Computed values

Formula, Symmetry, Case, Theory, Remark, Result, experiment
Zr3BiN, "Cmcm, #63", -, DFT (PBE), -, D_calc 8.597 g/cc; average nearest-neighbour interatomic distance 2.439 Å; cell parameter a 3.541 Å; lattice constant b 12.28 Å; lattice parameter c 8.827 Å; mean bond length between the Bi site and its 8 nearest neighbours 3.048 Å, -
In5BN6, "Cm, #8", -, DFT (PBE), -, D_calc 6.680 g/cc; average nearest-neighbour interatomic distance 1.922 Å; cell parameter a 5.859 Å; lattice constant b 10.27 Å; lattice parameter c 5.834 Å; conventional unit cell angle β 108.6 degrees, -
fcc Ir, Fm-3m, -, DFT (PBEsol), -, D_calc 22.72 g/cc; average nearest-neighbour interatomic distance 2.708 Å; cell parameter a 3.830 Å; mean bond length between the Ir site and its 12 nearest neighbours 2.708 Å, "density 22.65 g/cm³ (native iridium), a = 3.83 Å"
TiO2, "P3221, #154", -, DFT (PBEsol), -, D_calc 2.253 g/cc; average nearest-neighbour interatomic distance 1.806 Å; cell parameter a 5.705 Å; lattice parameter c 6.265 Å; shortest interatomic distance involving Ti 1.806 Å, "TiO2 (rutile, P42/mnm): density 4.2 g/cm³"
AgI, F-43m, -1.5% biaxial strain in the (001) plane, DFT (PBE), -, D_calc 5.395 g/cc; average nearest-neighbour interatomic distance 2.864 Å; shortest bond length from I to its first coordination sphere 2.864 Å; distance from I to its farthest first-shell neighbor 2.864 Å; relative change in the (001) interplanar spacing 2.320 %, "unstrained AgI (miersite, F-43m): density 5.67 g/cm³ (calculated from X-ray cell)"
Sn2PbSi5, "Cmm2, #35", -, DFT (r2SCAN), -, D_calc 4.750 g/cc; average nearest-neighbour interatomic distance 2.489 Å; cell parameter a 8.247 Å; lattice constant b 8.363 Å; lattice parameter c 5.930 Å; mean bond length between the Pb site and its 4 nearest neighbours 2.695 Å, -
RuPd, "P4/mmm, #123", -, DFT (PBE), -, D_calc 11.89 g/cc; average nearest-neighbour interatomic distance 2.708 Å; cell parameter a 2.708 Å; lattice parameter c 3.951 Å; mean bond length between the Ru site and its 12 nearest neighbours 2.737 Å, -
NaNbO3, "R3m, #160", -, DFT (PBEsol), -, D_calc 4.408 g/cc; average nearest-neighbour interatomic distance 2.024 Å; cell parameter a 5.576 Å; lattice parameter c 6.878 Å; mean bond length between the Na site and its 12 nearest neighbours 2.804 Å, "NaNbO3 (orthorhombic, Pbcm): density 4.55 g/cm³"
PtRuGeSi, "Pmc21, #26", -, DFT (PBE), -, D_calc 10.88 g/cc; average nearest-neighbour interatomic distance 2.446 Å; cell parameter a 3.233 Å; lattice constant b 6.512 Å; lattice parameter c 5.756 Å; mean bond length between the Ru site and its 10 nearest neighbours 2.686 Å, -
MoWO5, "I4mm, #107", -, DFT-LDA, -, D_calc 4.920 g/cc; average nearest-neighbour interatomic distance 1.861 Å; cell parameter a 5.199 Å; lattice parameter c 8.987 Å; mean bond length between the Mo site and its 5 nearest neighbours 1.877 Å, -
GeTi2C2Sn, "P3m1, #156", -, DFT-LDA, -, D_calc 5.419 g/cc; average nearest-neighbour interatomic distance 2.100 Å; cell parameter a 3.344 Å; lattice parameter c 9.842 Å; average distance from the Ti site to its first coordination shell 1.996 Å, -
LiAg3Cl4, P-43m, -3% biaxial strain in the (001) plane, DFT (PBE), -, D_calc 3.840 g/cc; average nearest-neighbour interatomic distance 2.477 Å; shortest bond length from Cl to its first coordination sphere 2.398 Å; distance from Cl to its farthest first-shell neighbor 2.612 Å; relative change in the (001) interplanar spacing 4.915 %, -
CO2, "P3121, #152", -, DFT (PBE), -, D_calc 3.311 g/cc; average nearest-neighbour interatomic distance 1.403 Å; cell parameter a 4.068 Å; lattice parameter c 4.620 Å; mean bond length between the C site and its 4 nearest neighbours 1.404 Å, "CO2 (solid, Pa-3): density 1.607 g/cm³ (163 K)"
LiFeSb, "P4/nmm, #129", -, DFT (r2SCAN), -, D_calc 5.753 g/cc; average nearest-neighbour interatomic distance 2.712 Å; cell parameter a 3.918 Å; lattice parameter c 6.941 Å; mean bond length between the Sb site and its 4 nearest neighbours 2.664 Å, -
ordered Zn0.5Cd0.5O, "P4/mmm, #123", -, DFT (PBEsol), -, D_calc 7.505 g/cc; average nearest-neighbour interatomic distance 2.259 Å; cell parameter a 3.205 Å; lattice parameter c 4.518 Å; mean bond length between the Zn site and its 6 nearest neighbours 2.264 Å, -
15R-ZnS, -, -, DFT (PBEsol), -, D_calc 4.217 g/cc; average nearest-neighbour interatomic distance 2.318 Å; cell parameter a 3.783 Å; lattice parameter c 46.43 Å; shortest interatomic distance involving Zn 2.317 Å, "a = 3.82, c = 46.8 Å (15R, hexagonal axes); ZnS (wurtzite, P63mc): density 4 g/cm³"
Co2PtNi9, "P4/mmm, #123", -, DFT (PBE), -, D_calc 10.27 g/cc; average nearest-neighbour interatomic distance 2.479 Å; cell parameter a 3.575 Å; lattice parameter c 10.64 Å; mean bond length between the Co site and its 12 nearest neighbours 2.495 Å, -
CoW3, "Fm-3m, #225", -, DFT-LDA, -, D_calc 17.93 g/cc; average nearest-neighbour interatomic distance 2.638 Å; cell parameter a 6.093 Å; mean bond length between the Co site and its 8 nearest neighbours 2.638 Å, -
Sc2Ga2SiO8, "C2/m, #12", -, DFT (PBE), -, D_calc 4.136 g/cc; average nearest-neighbour interatomic distance 1.860 Å; cell parameter a 12.89 Å; lattice constant b 3.074 Å; lattice parameter c 9.655 Å; conventional unit cell angle β 126.0 degrees, -
RuTa3O8, R-3, -, DFT (PBEsol), -, D_calc 10.30 g/cc; average nearest-neighbour interatomic distance 2.022 Å; cell parameter a 7.108 Å; lattice parameter c 8.531 Å; mean bond length between the Ta site and its 6 nearest neighbours 2.030 Å, -
Li2VO3, Cc, spins alternating (001) planes, DFT (PBE), -, D_calc 3.658 g/cc; average nearest-neighbour interatomic distance 1.938 Å, -
BiNbC2, "P3m1, #156", -, PBE+D3(BJ), -, D_calc 7.825 g/cc; average nearest-neighbour interatomic distance 2.170 Å; cell parameter a 3.587 Å; lattice parameter c 18.62 Å; average distance from the Nb site to its first coordination shell 2.114 Å, -
ZnPb3O4, "P4mm, #99", -, PBE+D3(BJ), -, D_calc 8.486 g/cc; average nearest-neighbour interatomic distance 2.226 Å; cell parameter a 4.018 Å; lattice parameter c 9.102 Å; mean bond length between the Pb site and its 4 nearest neighbours 2.344 Å, -
ordered Hf0.5Ti0.5S2, "P2/m, #10", -, PBE+D3(BJ), -, D_calc 4.954 g/cc; average nearest-neighbour interatomic distance 2.449 Å; cell parameter a 5.637 Å; lattice constant b 3.492 Å; lattice parameter c 6.038 Å; conventional unit cell angle β 90.04 degrees, -
SnTiO2S, P4/mmm, -, DFT (PBE), -, D_calc 4.980 g/cc; average nearest-neighbour interatomic distance 2.231 Å; cell parameter a 3.919 Å; lattice parameter c 5.008 Å; mean bond length between the Sn site and its 4 nearest neighbours 2.771 Å, -
HfSiC2, P63mc, -, DFT (PBEsol), -, D_calc 7.375 g/cc; average nearest-neighbour interatomic distance 1.945 Å; cell parameter a 3.345 Å; mean bond length between the Hf site and its 4 nearest neighbours 2.112 Å, -
pyrite-type RuS2, -, ε_biax = -1.5% in the (001) plane, DFT (r2SCAN), -, D_calc 6.310 g/cc; average nearest-neighbour interatomic distance 2.219 Å; shortest bond length from S to its first coordination sphere 2.163 Å; distance from S to its farthest first-shell neighbor 2.357 Å; relative change in the (001) interplanar spacing 0.441 %, "unstrained RuS2 (C2 type, Pa-3): density 6.14 g/cm³"
MnCoTi2O6, "R3, #146", -, DFT (PBEsol), not the ground state, D_calc 5.270 g/cc; average nearest-neighbour interatomic distance 1.929 Å; cell parameter a 4.890 Å; lattice parameter c 13.95 Å; mean bond length between the Co site and its 6 nearest neighbours 2.062 Å, -
NiPtCu, "P3m1, #156", -, DFT (PBEsol), -, D_calc 14.01 g/cc; average nearest-neighbour interatomic distance 2.514 Å; cell parameter a 2.640 Å; lattice parameter c 6.233 Å; mean bond length between the Ni site and its 12 nearest neighbours 2.589 Å, -
zinc-blende InAs, F-43m, +1% uniaxial strain along [001], DFT (PBEsol), -, D_calc 5.572 g/cc; average nearest-neighbour interatomic distance 2.638 Å; shortest bond length from As to its first coordination sphere 2.638 Å; distance from As to its farthest first-shell neighbor 2.638 Å; mean transverse normal strain -0.361 %, unstrained InAs (F-43m): density 5.68 g/cm³ (300 K)
ordered W0.375Mo0.625N, "P-3m1, #164", -, DFT (r2SCAN), "doubtful: the cells may differ in a second way, such as a distortion that only some of them made, so their differences needn't come from the stated change", D_calc 11.81 g/cc; average nearest-neighbour interatomic distance 2.175 Å; cell parameter a 5.692 Å; lattice parameter c 5.728 Å, -
Sc2CuGa8, "P4/mmm, #123", -, DFT (r2SCAN), -, D_calc 6.420 g/cc; average nearest-neighbour interatomic distance 2.682 Å; cell parameter a 4.178 Å; lattice parameter c 10.54 Å; mean bond length between the Sc site and its 13 nearest neighbours 2.927 Å, -